First-principles data

| formula | case | method | remark | isotropic hyperfine coupling constant of ¹⁷⁷Hf [MHz] | ¹⁷⁷Hf anisotropic hyperfine parameter b (A∥ = a + 2b) [MHz] |
|---|---|---|---|---|---|
| ferroelectric orthorhombic HfO$_2$ | Ta$_\text{Hf}$-Zr$_\text{Hf}$ complex, charge 0, spin 1/2, about C1 symmetry, nucleus: Hf with 7 O at 2.04 to 2.25 Å, 3.52 Å from the atom with the most spin | HSE06 | hardly checked against measurements for such a metal; the electron may be partly the host's own; the isotropic part lacks core polarization | 10.2 | -0.30 |